First-principles data

- bare W(110), H2 adsorbed on a full inhibitor layer of C6H6 (bound by C6H6 → C6H5* + ½ H2; 2.7 per nm²), 1.48 nm² cell: transition-state theory on r2SCAN+rVV10 (remark: this method missed its lab check on layers' densities and losses) log10(k_des/s⁻¹) for molecular desorption at 350 °C 13.1, log10(k_des/s⁻¹) for molecular desorption at 450 °C 13.1
- TiN(100) (clean surface), Mo(CO)6 adsorbed on a full inhibitor layer of benzotriazole (bound by benzotriazole → C6H4N3* + ½ H2; 5.0 per nm²), 1.78 nm² cell: transition-state theory on optB88-vdW//r2SCAN+rVV10 (remark: not checked against measurements; with estimated vibrations) log10(k_des/s⁻¹) for molecular desorption at 150 °C 11.7, log10(k_des/s⁻¹) for molecular desorption at 250 °C 12.7